Q: What does r2SCAN give for Ni12SiSb3 in P4/mmm, no. 123?
A: The Ni 3d partial density of states at the Fermi level per eV per Ni atom is 0.81, the Si 3p partial density of states at the Fermi level per eV per Si atom is 0.24, the Sb 5s partial density of states at the Fermi level per eV per Sb atom is 0.021 and the Sb 5p partial density of states at the Fermi level per eV per Sb atom is 0.57.

Q: What does r2SCAN+rVV10 give for Ba4AlAs4 in P42/nmc, no. 137?
A: The volume per atom is 33.5 Å³ per atom.

Q: What does r2SCAN give for Sc11Sb3O24 in P1, no. 1?
A: The shear modulus of elasticity is 86.9 GPa, the elastic modulus (E) is 225 GPa, the lateral contraction ratio ν is 0.30, the mass per unit volume is 4.77 g/cc, the hydrostatic bulk modulus is 183 GPa and the universal elastic anisotropy index is 0.43.

Q: What does r2SCAN give for PtCu2Au in P4/mmm, no. 123?
A: The copper electric field gradient (V_zz) is 1.46 ×10²¹ V/m², the quadrupole asymmetry parameter for copper is 0.44, the magnitude of C_Q(Cu) is 7.78 MHz and the position of the highest-frequency peak in the copper NQR spectrum is 4.01 MHz.

Q: What does r2SCAN+rVV10 shifted to the HSE06 gap give for RbNaSiS3 in P-1, no. 2?
A: The photon energy hν at the 1 per micron onset of direct absorption is 4.37 eV, the theoretical energy difference ΔE (absorption onset minus band gap) is 0.21 eV, the photon energy hν at the 10 per micron onset of direct absorption is 5.05 eV, the absorption coefficient at 589 nm from direct transitions is 0.00 per μm and the limiting efficiency of a 0.5-micrometre-thick solar cell based on the direct absorption spectrum is 0.0 %.

Task: estimate the r2SCAN result for Ca6MgAg5 in P2/m, no. 10 (remark: metallic, and in good metals electrons carry most of the heat).
Answer: K/G 2.90, longitudinal sound velocity 3.52 km s⁻¹, S-wave velocity V_S 1.71 km s⁻¹, average sound velocity 1.93 km s⁻¹, characteristic Debye temperature Θ 194 K and minimum lattice thermal conductivity 0.44 W m⁻¹ K⁻¹

Task: estimate the r2SCAN+rVV10 result for C12H32Au2Cl8N2O6 in P-1, no. 2.
Answer: m_e* (DOS) 5.9 m₀, effective conduction band density of states (300 K) 3.6e+20 cm⁻³, energy of the next conduction band above the lowest one 0.03 eV, m_h* 32 m₀, density of states effective mass of holes 14 m₀ and 300 K effective density of valence-band states N_V 1.4e+21 cm⁻³

Q: What does r2SCAN give for AcCoC2 in Amm2, no. 38?
A: The NN C–C separation is 1.37 Å, the minimum Co–C interatomic distance is 2.00 Å and the minimum Ac–C interatomic distance is 2.86 Å.

Q: What does r2SCAN give for V5Mo4Re in P4/mmm?
A: The abs. cross section per particle volume (small sphere in water, 400–700 nm) is 10 μm²/μm³ and the abs. cross section per particle volume (small sphere in water, 700–1350 nm) is 4.0 μm²/μm³.

Q: What does r2SCAN give for Ta4ZnAlC2 in P-6m2, no. 187?
A: The mean Bader charge on tantalum atoms is 1.20 e, the mean Bader charge on zinc atoms is -0.58 e, the mean Bader charge on aluminum atoms is -0.18 e and the mean Bader charge on carbon atoms is -2.02 e.

Task: estimate the r2SCAN result for Na4AlSbO6 in C2.
Answer: ΔE_f -2.14 eV per atom

Q: What does r2SCAN give for La3BiO4Se3 in Amm2, no. 38?
A: The volume per atom is 20.8 Å³ per atom.

Task: estimate the r2SCAN result for MnCuSb2 in Amm2, no. 38.
Answer: Im ε_inter at ħω = 0.5 eV 62, Im ε_inter at ħω = 0.75 eV 49, Im ε_inter at ħω = 1 eV 34, Im ε_inter at ħω = 1.25 eV 26, Im ε_inter at ħω = 1.5 eV 25 and Im ε_inter at ħω = 2 eV 20

Q: What does HSE06 give for Mg2NF in I41/amd?
A: The theoretical VBM–CBM gap is 3.60 eV.

Task: estimate the r2SCAN result for NaZn3(H2AsO4)(AsO4)2 in C2/c.
Answer: volume per atom 11.0 Å³ per atom

Q: What does r2SCAN + spin-orbit coupling give for Na2Zn3(SeO3)4·2H2O in C2/c?
A: The r²SCAN bandgap including SOC is 4.45 eV.

Task: estimate the r2SCAN result for Y2PtSi3 in Fmmm.
Answer: average imaginary part of the interband relative permittivity (800–2500 nm) 16

Task: estimate the r2SCAN result for Mg3RhIr2Sn3 in P-62m, no. 189.
Answer: volume per atom 17.9 Å³ per atom

Q: What does r2SCAN give for Mg2HfIn in P4/mmm?
A: The N(E_F) with SOC is 0.40 per eV per atom.

Q: What does r2SCAN give for silver indium tungstate (AgInW2O8) in C2/c, no. 15?
A: The ΔE_f is -1.98 eV per atom.

Task: estimate the r2SCAN+U result for CaLaMnTiO6 in Pc.
Answer: m_h* along b 0.64 m₀ and hole effective mass along the a axis 0.70 m₀

Task: estimate the r2SCAN+rVV10 shifted to the HSE06 gap result for Rb3Y3PuS8 in R-3m, no. 166.
Answer: refractive index at 589 nm (E ⊥ c) 2.40 and refractive index along the c axis at 589 nm 2.09

Task: estimate the r2SCAN result for CrSi2-type HfSn2.
Answer: hyperbolic window width 0.00 eV and average imaginary part of the interband relative permittivity (800–2500 nm) 30

Q: What does r2SCAN+rVV10 shifted to the HSE06 gap give for ordered MgTe0.75Se0.25 in R3m, no. 160?
A: The long-wavelength limit of the optical refractive index n_∞ is 2.24, the optical permittivity ε_opt is 5.01, the index of refraction n for 589 nm light is 2.36, the birefringence Δn at long wavelengths is 0.007, the birefringence Δn at 589 nm is 0.011 and the reciprocal dispersive power is 13.